When C<sub>9</sub>H<sub>6</sub>O<sub>4</sub>Zn (space group P2<sub>1</sub>/c) is calculated with r2SCAN+rVV10 shifted to the HSE06 gap, the direct optical absorption onset E<sub>onset</sub> at 1 μm⁻¹ is 4.28 eV, the calculated blueshift of the absorption onset from the bandgap is 0.29 eV, the direct optical absorption onset E<sub>onset</sub> at 10 μm⁻¹ is 4.34 eV, the direct contribution to the absorption coefficient at 589 nm is 0.00 per μm and the photovoltaic efficiency limit of a 0.5 μm film from direct optical transitions is 0.0 %.
We ran r2SCAN on Hf2Zn2In (space group P4/mbm) and found that its bare conduction-electron plasma energy E<sub>p</sub> is 2.95 eV, its lowest unscreened intraband plasma energy over electric-field directions is 2.51 eV, its lowest plasmon energy ħω_pl is 15.08 eV, its opaque-surface solar absorptance α<sub>sol</sub> is 44 %, its luminous transmittance of a 10 nm thick film is 23 % and its spectral extent of optical hyperbolicity is 0.00 eV.